| Formula | Space group | System | Theory | Remark | Result |
|---|---|---|---|---|---|
| reaction Ru(chd)(CO)3* → Ru(CO)3* + chd* on Al/Ru-terminated RuAl(110) | - | chd: 1,3-cyclohexadiene | harmonic transition-state theory on RPBE//rev-vdW-DF2 | a lower path, on which other bonds change too, may exist; the barrier may be far too high, as the path may not begin at the reactant's lowest pose; DFT didn't follow the whole path | base-10 logarithm of the forward reaction rate constant in s⁻¹ at 200 °C -5.3; base-10 logarithm of the forward reaction rate constant in s⁻¹ at 300 °C -2.1; base-10 logarithm of the forward reaction rate constant in s⁻¹ at 400 °C 0.1; log10 of the reverse rate constant in s⁻¹ at 300 °C, per site at unit coverages -5.8; log10 of the probability of reaction per surface impingement from the gas at 300 °C -11.0 |
| C on O's site with added H near the interface of amorphous Al2O3 on β-Ga2O3(-201) | - | 3.4 Å into the β-Ga2O3 from interface 1 | TASK | one site in one model; the passivant doesn't stay bonded at the defect; includes a wider rearrangement of the stack; an unsure charge correction; the same calculation in HSE06 missed its lab check | (+5/+3) trap energy level above the β-Ga₂O₃ valence band (ET − EV) 1.47 eV |
| diffusion of the N self-interstitial along the Σ13 (510)[001] symmetric tilt grain boundary in rock-salt TiN | - | - | PBEsol | not checked against measurements; may depend on the cell's width | migration energy along [15̄0] 4.06 eV; excess migration barrier over bulk for the easiest direction 0.20 eV; migration barrier in the easiest direction minus the bulk's, plus the segregation energy -4.10 eV |
| entrance-channel complex of the gas-phase InCl₃ + SiH(CH₃)₃ → InHCl₂ + SiCl(CH₃)₃ exchange reaction | - | S = 0 | ωB97X-D3(BJ) | - | In–Cl distance (bond broken in the reaction) 2.32 Å; In-Cl Mayer bond order (bond broken by the reaction) 0.95; Si–H distance (bond broken in the reaction) 1.54 Å; Si-H Mayer bond order (bond broken by the reaction) 0.67; In–H distance (bond formed in the reaction) 1.98 Å; indium-hydrogen bond order from Mayer analysis for the bond that the reaction forms 0.25 |
| Ge–N bond cleavage in GeF₃-NHGe(OH)₃ (a cluster model of an oxidized germanium nitride surface) by HCl in aqueous solution | - | associative route in 1 M pre-associated etchant with 3 extra explicit solvent waters, an alternative to the lowest-lying route located | ωB97M-V/SMD//B3LYP-D4 | this method missed its lab check; rough, as a constrained structure stands in for a saddle | Gibbs energy of activation at 25 °C taken as the largest increase from the reactants or any preceding minimum 52.0 kJ mol⁻¹ |
| unsupported (1̄11) nanosheet comprising 6 cationic layers of m-ZrO₂ (P21/c) | - | bare, defects per 44 Å²: 2 Sc on Zr and 1 V_O, dopant position: cation layer 2 (surface = 1) | PBEsol on r²SCAN+rVV10 geometries | not checked against measurements; includes a move of the O vacancy to the surface | Sc doping energy relative to bixbyite Sc₂O₃ as reactant and monoclinic ZrO₂ as product 0.419 eV per Sc; dopant-induced shift in the vacuum-level step ΔE_vac (dopant side minus far side) -0.58 eV |
| gaseous HfH3Cl | - | name: chlorotrihydridohafnium | binary-encounter-Bethe (BEB) theory on G0W0 levels//ωB97X-D3(BJ) | not checked against measurements | total electron impact ionisation cross-section at 100 eV 8.85 Å²; total electron impact ionisation cross-section at 200 eV 6.75 Å²; total electron impact ionisation cross-section at 500 eV 3.85 Å²; total electron impact ionisation cross-section at 1000 eV 2.31 Å² |
| amorphous indium gallium zinc oxide with an atomic ratio of In:Ga:Zn = 2:1:3 | - | O atom (bonded to 1 Ga and 2 Zn; 2.77 Å from the defect) at an O vacancy holding one H (charge +1; as H on metal; the missing O was bonded to 1 Ga and 3 Zn; nearest metals Zn at 1.8 Å, Zn at 2.0 Å, Zn at 2.3 Å, Ga at 2.9 Å and Zn at 3.4 Å) | HSE06 on r²SCAN geometries | such values missed their lab check; a learned potential made the glass | C_Q (e²qQ/h) of ¹⁷O 4.31 MHz |
| SiH₃CH₃* → CH₃* + SiH₃* step on Si-terminated C54 TiSi₂(111) at an I pre-coverage of 5.9 nm⁻² | - | in-plane cell area 1.36 nm² | optB88-vdW//rev-vdW-DF2 | the same calculation in rev-vdW-DF2 missed its lab check on clean surfaces' barriers; the layer has a lower arrangement that the search missed; DFT didn't follow the whole path | Ea from the adsorbed reactant 1.82 eV; apparent activation energy relative to the gas-phase reactant 1.38 eV |
| beryllium-doped AlSb (F-43m) with a dopant concentration of 2.7×10²⁰ atoms/cm³ (1.56% of the aluminum replaced) | - | periodic impurity array (q = 0), undoped r2SCAN+rVV10 latt. params., w/o SOC | TASK on r²SCAN geometries | the same calculation in HSE06 missed its lab check | calculated ΔEg on doping (host-like band edges) -0.021 eV |
| ordered Hf₀.₅Zr₀.₅O₂ | Pc | tantalum on the hafnium site, polar orthorhombic phase, Hf and Zr in alternate (001) planes, charge -1, spin 1, about C1 symmetry, nucleus: Hf with 7 O at 2.05 to 2.27 Å, 3.53 Å from the atom with the most spin | r²SCAN on HSE06 geometries | hardly checked against measurements for such a metal; the isotropic part lacks core polarization | A_iso(¹⁷⁷Hf) 5.10 MHz; ¹⁷⁷Hf dipolar HFC A_dip (A∥ = A_iso + 2A_dip) 0.22 MHz |
| amorphous Ta₂O₅ surface at a coverage of 4.7 OH per nm² | - | surface O atom (bonded to Ta, and to Ta of the adsorbate; 0.8 Å below the adsorbate-free surface's top heavy atom) beside the adsorbed product of the step O-H* + O-Ta(NtBu)(NEt2)2* → (O)2Ta(NtBu)(NEt2)* + HNEt2 (earlier: Ta(NtBu)(NEt2)3 binds at O-H and loses NEt2 as HNEt2), surface coverage 0.79 nm⁻² | r²SCAN+rVV10 | one small patch, and a learned potential made the glass; the surface is metastable, as it has a lower form; the product may have lower forms | length of the O–Ta bond 1.86 Å; interatomic distance of the O-Ta bond (substrate to adsorbate) 2.03 Å |
| TaSi2 | P6222 | Zr on Si's site, rich limits set by the pure elements or spontaneous vacancies, ignoring other compounds | r2SCAN | not checked against measurements | Zr impurity formation energy in the Ta-rich limit, referenced to bulk Zr 1.34 eV; Zr impurity formation energy in the Si-rich limit, referenced to bulk Zr 2.03 eV |
| tetragonal perovskite barium titanate | - | platinum on the titanium site | DD-RSH-CAM | the perfect host is probably unstable at 0 K; spin-orbit coupling matters here, and is left out; less sure for a partly filled d or f shell; a charge may not be stable | E(0/−1) - E_VBM 2.74 eV; E_CBM - E(0/−1) 1.58 eV; E(−1/−2) - E_VBM 2.91 eV; E_CBM - E(−1/−2) 1.41 eV |
| cubic cobalt | Fm3̄m | shear plane (111), shear direction [112̄], remaining stresses zero | PBEsol | - | volumetric strain at a shear strain of 1.4% 0.0 %; volumetric strain at a shear strain of 3.5% 0.1 %; volumetric strain at a shear strain of 7% 0.2 % |
| surface reaction AlH₂(N(CH₃)₂)(ads) → AlH₂(ads) + N(CH₃)₂(ads) on Ni₂Al₃(101̄1) with Al termination | - | - | r²SCAN+rVV10//rev-vdW-DF2 | this method puts whole depositions too far uphill | reaction energy at infinite separation of the adsorbed species 0.04 eV |
| second intermediate on the aqueous F⁻ pathway for breaking the Si-Ge bond of the SiH₂(GeH₃)-GeH₃ cluster representing SiGe | - | 4 further explicit waters, etchant at 1 mol/L, associative path; at this point: with the bond broken and a new group on the center | B3LYP-D4/C-PCM | - | Si-Ge bond distance (bond to the leaving group) 3.544 Å; d(Si–F) of the new bond 1.680 Å; angle θ between the newly formed bond and the bond to the leaving group (LG) 160 degrees |
| O vacancy near the interface of SiO2 on Si3N4 (model 2) | - | distance to interface 1 = 0.6 Å, in a-SiO₂, Si coordination number 2 | r2SCAN | one site in one model; one charge is only metastable; the same calculation in HSE06 missed its lab check | E(-1/-2) − EV, with EV of amorphous Si₃N₄ 4.05 eV |
| amorphous La2O3 | - | reaction La-O + CH3OH → La-OCH3 + H-O of one molecule with one La-O bond, at one 2.36 Å bond picked for a low transition state, with the attacked La bonded to 6 O, and the leaving O to 4 La at angles of 98°, 102° and 103° to the bond, before the molecule comes | r²SCAN+rVV10 | a learned potential made the glass | Bader charge on the attacked La atom 2.07 e; Bader charge of the leaving oxygen -1.38 e |
| second intermediate in the aqueous cleavage of the Si-O bond of Si(NH2)3-OSiH3 (a cluster model of silicon oxynitride) by HF2⁻ with NH4⁺ | - | 3 further explicit waters, etchant at 1 mol/L, its parts already together, associative path; at this point: adduct | B3LYP-D4/C-PCM | - | Si-O bond distance (bond to the leaving group) 1.658 Å; d(Si–F) of the new bond 1.708 Å; angle θ between the newly formed bond and the bond to the leaving group (LG) 93 degrees |
| 2H-aluminum nitride | - | zirconium on the aluminum site, charge 0, spin 1/2, about Cs symmetry, nucleus: Al with 4 N at 1.87 to 1.92 Å, 3.01 Å from the atom with the most spin | DD-PBE0 on HSE06 geometries | the isotropic part lacks core polarization | isotropic hyperfine parameter a for ²⁷Al 28.2 MHz; ²⁷Al anisotropic hyperfine constant b (A∥ = a + 2b) 0.47 MHz |
| In on Hf's site near the interface of amorphous HfO2 on amorphous InGaZn4O7 | - | 6.0 Å into the amorphous HfO2 from interface 2, at a site bonded to 6 O | HISS | one site in one model; involves a charge at which the stack's own anions bond to each other; the same calculation in HSE06 missed its lab check | E(+1/-1) − EV, with EV of amorphous InGaZn₄O₇ 2.16 eV |
| ZrO₂ (polar orthorhombic Pca2₁) doped with Lu on 6.25% of the cation sublattice and charge-balanced by vacancies on 1.56% of O sites | - | lattice-matched to the polar phase's (111) plane under 0% biaxial strain, own minimum-energy orientation, cation disorder from a single Zr₃₀Lu₂O₆₃ SQS | HSE06 on r²SCAN+rVV10 geometries | not checked against measurements | total energy difference with respect to the Pca2_1 ferroelectric film 0.0 meV per formula unit |
| Ge at the Σ11 (113)[1-10] symmetric tilt grain boundary in fcc Rh | - | one solute atom per 0.84 nm² | r2SCAN | only its sign was checked against measurements | Rice-Wang embrittlement energy per solute atom, signed negative for embrittlers and positive for cohesion enhancers, solute not redistributed after cleavage -0.98 eV; work of separation with solute minus that without, per area (solute not moved to another surface site after cleavage) -0.19 J/m^2 |